r²SCAN gives Ni migration by the vacancy mechanism in TiTaN2 (space group I41/amd) (an ordered alloy, on N's site, paired with a vacancy of N) a Bader charge of Ni in the lowest-energy configuration of -1.43 e, a Ni magnetic moment in the lowest-energy configuration of 0.0 μ_B, a defect relaxation volume in the ground state of 6.5 Å³, a nearest nickel-titanium separation in the lowest-energy state of 2.21 angstrom and a nearest nickel-tantalum separation in the lowest-energy state of 2.30 angstrom.
r2SCAN-D4//ωB97X-D3(BJ) gives the gas-phase dissociative electron attachment e⁻ + iPr-amd → CH3CHNC(CH3)NCH(CH3)2 + CH3⁻ (parent molecule: the neutral radical of the N,N'-diisopropylacetamidinato ligand) (remark: not checked against measurements) a thermochemical onset at 0 K of 1.20 eV.
HSE06-D3(BJ)//r2SCAN+rVV10 predicts that the reaction [C5H7O2]* + Mo(NMe2)4 → NMe2* + [C5H7O2]Mo(NMe2)3* (Mo(NMe2)4 = tetrakis(dimethylamido)molybdenum) at a full inhibitor layer of acetylacetone (enol) (bound by Hacac + OH* → C5H7O2* + H2O; 3.6 per nm²) on amorphous Al₂O₃ with 7.2×10¹⁴ OH/cm² (slab cell with a surface area of 1.11 nm²) (remark: not checked against measurements; in the adsorbed product the ligand only bridges to the surface; one patch of a glass that a learned potential made; the slab has a lower form) has an adsorbed-product state energy with respect to the isolated reactants of 1.82 eV.
LC-ωPBE-D3(BJ)/SMD//B3LYP-D4 predicts that the splitting of the SiH₂-Si bond by F⁻ at a (100)-type edge atom of a water-solvated ten-atom silicon cage with dangling bonds saturated by hydrogen (3 additional explicit water molecules, 1 M etchant, direct pathway without adduct formation) (remark: this method missed its lab check) has an activation free energy at 25 °C (largest rise from the reactants or any earlier minimum) of 116.6 kJ mol⁻¹ and a log10 of the per-bond transition state theory rate in s⁻¹ at 25 °C in 1 M etchant of -7.6.
binary-encounter-Bethe (BEB) theory on Hartree-Fock orbitals with an ωB97M-V threshold gives gaseous SiCpCl (name: chloro(cyclopentadienyl)silicon) (remark: not checked against measurements) an electron collisional ionisation rate coefficient in a Maxwellian plasma with kT_e = 2 eV of 7e-16 m³/s, an electron collisional ionisation rate coefficient in a Maxwellian plasma with kT_e = 3 eV of 4.8e-15 m³/s, an electron collisional ionisation rate coefficient in a Maxwellian plasma with kT_e = 5 eV of 2.8e-14 m³/s and an electron collisional ionisation rate coefficient in a Maxwellian plasma with kT_e = 10 eV of 1.3e-13 m³/s.
HSE06 predicts that a vacancy of O in monoclinic ZrO2 (space group P21/c) (on the O site with 4 Zr neighbours at a mean 2.21 Å, net spin 0 μB at charge 0 and 1 μB at charge -1) has a (0/-1) defect level above the top of the valence band of 5.01 eV and a (0/-1) defect level below the bottom of the conduction band of 0.28 eV.
CCSD(T)//ωB97X-D3(BJ) gives gaseous SeEt2 (name: diethylselenium) (remark: not checked against measurements) an adiabatic ionization potential of 8.08 eV.
ωB97X-D3(BJ) gives the product complex of the gas-phase ligand exchange NbCl5 + Al(C2H5)3 → Nb(C2H5)Cl4 + Al(C2H5)2Cl (singlet) a r(Al–Cl) for the bond made in the reaction of 2.27 angstrom and an Al–Cl Mayer BO (bond made in the reaction) of 0.63.
RPBE gives gallium sesquioxide (space group C2/m, #12) (β-Ga2O3 structure, b < c < a, β = 104°, uniaxial tensile stress along [001]) (remark: the same calculation in r2SCAN missed its lab check; the functionals may not fail in the same way; the crystal gives way abruptly) a theoretical tensile strength, taken at the first true-stress peak of 17.9 GPa.
r2SCAN on r2SCAN+rVV10 geometries predicts that a C atom (in C9H24HfN3; bonded to 3 H and C; one of 3 alike) of the adsorbed product of the step Ge-H* + Hf(NEtMe)4 → Ge-Hf(NEtMe)3* + HNEtMe on Ge(100)-(2×1), with one H on each dimer atom (coverage 0.78 per nm²) (remark: the product may have lower forms) has a ground-state partial charge on C from Bader analysis of 0.00 e, a C Bader charge (core-hole state, incl. hole charge) of -1.10 e, a gain in QTAIM electron population of the adsorbate due to the core hole (exaggerates the charge transfer) of 0.14 and a range of initial-state C 1s core-level shifts among like atoms (max − min) of 0.08 eV.
HSE06-D3(BJ)//r2SCAN+rVV10 gives the reaction [C5H7O2]* + Mo(PhEt)2 → [C5H7O2]Mo(PhEt)* + PhEt (Mo(PhEt)2 = bis(ethylbenzene)molybdenum) at a full inhibitor layer of acetylacetone (enol) (bound by Hacac + NH2* → C5H7O2* + NH3; 3.4 per nm²), less one molecule per cell, on amorphous Si₃N₄ with 4.3×10¹⁴ cm⁻² NH₂ and 4.3×10¹⁴ cm⁻² NH (slab cell with a surface area of 1.16 nm²) (remark: not checked against measurements; its edge-sharing tetrahedra may be unusually reactive; one patch of a glass that a learned potential made; the slab has a lower form) an E(separated products) − E(separated reactants) of 0.54 eV.
ωB97M-V//ωB97X-D3(BJ) predicts that gaseous Ru(allyl)(CO)⁺ (cation of: (allyl)(carbonyl)ruthenium) has a ground-state spin multiplicity (2S + 1) of 1.
scalar-relativistic CCSD(T) predicts that an isolated pair of neutral Br and Tc atoms (lowest electronic state found, relative to the separate atoms) (remark: not checked against measurements) has an interaction energy at a separation of 1.6 Å of 10.79 eV, an interaction energy at a separation of 1.8 Å of 2.157 eV and an interaction energy at a separation of 2 Å of -1.395 eV.
harmonic transition-state theory on rev-vdW-DF2 gives SiBrCl_ads → SiCl_ads + Br_ads on silicon-terminated Mo₃Si(110) (remark: this method missed its lab check on barriers) a 200 °C forward rate constant, log10(k/s⁻¹) of 10.1, a 300 °C forward rate constant, log10(k/s⁻¹) of 10.6, a 400 °C forward rate constant, log10(k/s⁻¹) of 11.0 and a log10 of the reverse reaction rate per site in s⁻¹ at unit coverages and 300 °C of 9.7.
HSE06 predicts that substitutional N at the O site in an amorphous SiO₂ stack between Ru(0001) electrodes with 1.1 extra O/nm² (N = 10.5×10¹³ cm⁻², a-SiO₂ site coordinated to 2 Si, 6.9 Å from the electrode's outermost plane at interface 1) (remark: one site in one model; includes a false magnetism of the electrode) has a d_min of the N atom (bond to Si) of 1.63 angstrom.
r2SCAN + a Boltzmann size-effect model gives YAu₂Si₂ (space group I4/mmm, #139) (single-crystalline, (110) top surface, I ∥ [11̄1], specularity parameter p = 0 at all surfaces) (remark: not checked against measurements; its bulk resistivity comes from a calculation that missed its lab check) a film resistivity ρ at t = 5 nm, T = 295 K of 32.1 μΩ cm, a film resistivity ρ at t = 10 nm, T = 295 K of 25.1 μΩ cm and a film resistivity ρ at t = 20 nm, T = 295 K of 21.4 μΩ cm.
transition-state theory with Eckart tunneling on CCSD(T)//ωB97X-D3(BJ) predicts that the vapor-phase abstraction reaction of HfF₄ with hydrogen atoms producing HfF₃ and HF (remark: not checked against measurements; strong spin-orbit coupling is left out; its basis overbinds saddles with such heavy atoms, so the barrier is probably too low) has a log10 of the high-pressure-limit rate constant (cm³ molecule⁻¹ s⁻¹) at 100 °C of -24.2, a log10 of the high-pressure-limit rate constant (cm³ molecule⁻¹ s⁻¹) at 200 °C of -21.2, a log10 of the high-pressure-limit rate constant (cm³ molecule⁻¹ s⁻¹) at 300 °C of -19.2 and a log10 of the high-pressure-limit rate constant (cm³ molecule⁻¹ s⁻¹) at 400 °C of -17.9.
ωB97M-V//ωB97X-D3(BJ) gives gaseous Zr(CF3)Cl3 (name: trichloro(trifluoromethyl)zirconium) (remark: not checked against measurements) an ionization energy without geometry relaxation of 11.19 eV, an adiabatic ionisation potential (AIP) for forming the rearranged cation of 9.66 eV, an electron affinity at the fixed neutral geometry of 1.56 eV, an adiabatic electron affinity (EA_a) of 2.11 eV and an anion vertical detachment energy of 2.61 eV.
DLPNO-CCSD(T)/CBS//B3LYP-D4 plus ωB97M-V/SMD solvation gives aqueous Si-N bond scission in Si(NH₂)₃-N(SiH₃)₂ (a cluster representing silicon nitride) by HF in the presence of H₃O⁺ (microsolvated by 3 additional H2O, c(preassociated etchant) = 1 mol/L, associative path) (remark: this method missed its lab check; probably overstates the barrier, as another protonated group would leave first; ωB97M-V's Si-N barriers are far below those from measured etch rates) an activation free energy at 25 °C (largest rise from the reactants or any earlier minimum) of 89.4 kJ mol⁻¹ and a decadic logarithm of the Eyring–Polanyi rate per bond in s⁻¹ at 25 °C with the pre-formed etchant complex at 1 mol dm⁻³ of -2.9.
harmonic transition-state theory on rev-vdW-DF2 gives the reaction Rh(CH2CHCHCH2)(Cp)* + O* → Rh(cyclo[CCHCHCHCH])(CH2CHCHCH2)* + OH* on Rh(211) (remark: this method missed its lab check on barriers; DFT didn't follow the whole path) a log10 of the forward rate constant in s⁻¹ at 200 °C, per site at unit coverages of -3.4, a log10 of the forward rate constant in s⁻¹ at 300 °C, per site at unit coverages of -0.5, a log10 of the forward rate constant in s⁻¹ at 400 °C, per site at unit coverages of 1.5 and a log10 of the reverse reaction rate per site in s⁻¹ at unit coverages and 300 °C of -9.8.
ωB97X-D3(BJ) predicts that gaseous (COF)2 (name: oxalyl fluoride) has a Hirshfeld charge per F atom of -0.04 e, a Hirshfeld charge per C atom of 0.23 e and a Hirshfeld charge per O atom of -0.19 e.
LAK on r2SCAN geometries predicts that an O atom (bonded to 3 In and 1 Zn; 1.97 Å from the defect) at an O vacancy (charge +2; the missing O was bonded to 3 In and 1 Zn; nearest metals Zn at 1.9 Å, In at 2.1 Å, In at 2.4 Å, In at 2.9 Å and In at 3.3 Å) in amorphous In-Zn oxide (In:Zn = 2:1) (remark: such values missed their lab check; a learned potential made the glass; includes a lasting rearrangement of the glass) has a ¹⁷O quadrupolar coupling constant C_Q of -2.85 MHz.
r2SCAN+rVV10 predicts that the reaction SiH4(g) → SiH3* + H* (dissociative adsorption; SiH3 goes to the Ga adatom and H to the Ga rest atom) at an adatom and the nearest rest atom (bare Ga and bare Ga) on clean GaN(0001)-2×2 with Ga adatoms (1.05 nm² cell) has a change in zero-point energy on adsorption, before reaction of 0.03 eV.
rev-vdW-DF2 predicts that an ordered monolayer of the phosphonic acid C11H23O3P (R-PO(OH)2 → RPO3H* + H*, R = undec-10-enyl, H* on a surface anion) on bare monoclinic HfO2(-111) (4.58 molecules per nm², 2 per cell) (remark: a proton has passed between the heads, so the equation gives their average form) has a N_gauche in the tails of 0 per cell, an average number of molecule–surface bonds of 1.5 per molecule and a mean molecule–substrate oxygen–hafnium bond distance of 2.15 angstrom.
r2SCAN+rVV10 predicts that wurtzite GaN with 4.17% Er on the cation sublattice (fully relaxed, single Ga₄₆Er₂N₄₈ SQS) has an average Z*_Born(Ga) for directions perpendicular to c of 2.64 e, a mean Z*zz of Ga (z ∥ c) of 2.77 e, an average Z*_Born(Er) for directions perpendicular to c of 2.99 e, a mean Z*zz of Er (z ∥ c) of 3.27 e, an average Z*_Born(N) for directions perpendicular to c of -2.66 e and a mean Z*zz of N (z ∥ c) of -2.79 e.
r2SCAN+rVV10 predicts that the etch step (*O)3Si(CH3) + HF(g) + H2O(g) → (*O)2SiF(CH3) + *OH + H2O(g) (HF breaking the Si-O back bond, with H2O as the proton's relay) on amorphous SiO₂ functionalized with Si-CH₃ at 4.1 groups per nm² (initial coordination shell of the reacting Si: 3 O at 1.62, 1.64 and 1.67 Å plus 1 C at 1.85 Å, scissile bond 1.62 Å, supercell area 1.45 nm²) (remark: this method missed its lab check on barriers; may include the release of crowding strain; one patch of a glass that a learned potential made; one site of one small amorphous model) has an Ea (from the adsorbed state) of 0.84 eV, a relative TS energy (separated reactants = 0) of -0.25 eV and an activation energy of the reverse reaction starting from the adsorbed products of 0.54 eV.
PBEsol gives anatase TiO2 with 2 Ga for Ti and 1 W for Ti in 16 formula units (lowest arrangement found, stress-free, space group P-4m2, the ideal anatase cell's axes a ≤ b, single domain at 0 K and fixed strain) (remark: the same calculation in r2SCAN+rVV10 missed its lab check) an average static permittivity ⟨εs⟩ of 42.7, a static dielectric constant ε0 in the a direction of 51.7, a static dielectric constant along b of 51.7 and a total (ionic + electronic) dielectric constant in the c direction of 24.6.
ωB97M-V/SMD//B3LYP-D4 gives Si-H scission by NH₂O⁻ (aq., Si(OSiH₃)₃-H cluster for native Si oxide) (3 additional explicit water molecules, 1 M etchant, associative mechanism) (remark: this method missed its lab check) a gas-phase electronic contribution to ΔG‡ at 25 °C of 72.3 kJ mol⁻¹, a continuum solvation component of the Gibbs free energy barrier at 25 °C of -17.9 kJ mol⁻¹, a ZPE part of the Gibbs barrier (25 °C) of -6.6 kJ mol⁻¹, a thermal enthalpy component of the free energy barrier at 25 °C of -5.0 kJ mol⁻¹ and an activation entropy term −TΔS‡ at 25 °C of 12.5 kJ mol⁻¹.
rev-vdW-DF2 gives the band of the antisymmetric Mo-O stretch of O bonded to Mo (one mode per cell) at the reacting site after the step O-H* + MoO2Cl2 → O-MoO2Cl* + HCl on hydroxylated MgO(111), with 13.1 bridging OH per nm² (A_cell = 0.9 nm²) (remark: not checked against measurements; the product may have lower forms) an IR intensity per cell with the field normal to the surface of 0.0 km/mol.
rev-vdW-DF2//r2SCAN+rVV10 gives the etch step (*Si)GeCl3 + Cl(g) → *Si• + GeCl4(g) (Cl• breaking the last Ge-Si back bond, from the Ge side) on Si(111) with a full layer of H, one on each top Si atom (A = 1.15 nm² per surface cell) (remark: not checked against measurements; its electronic state is in doubt) a desorption energy (E_des) of the gas-phase product of 0.35 eV.
LAK + Boltzmann transport with a constant mean free path gives CaCu (space group P2₁/m, #11) (r2SCAN-optimized geometry with lattice parameters b < a < c) (remark: the same calculation in r2SCAN missed its lab check; so anisotropic that a polycrystal's value can lie far from the mean) an ordinary Hall coefficient R0 in the weak-field limit at 295 K, averaged over directions (negative for electron-like carriers) of -3.81 ×10⁻¹⁰ m³/C.
r2SCAN-D4//ωB97X-D3(BJ) predicts that the gas-phase dissociative electron attachment e⁻ + W(iPr)Cl5 → WCl5⁻ + iPr (remark: not checked against measurements) has a thermochemical onset at 0 K of -2.35 eV.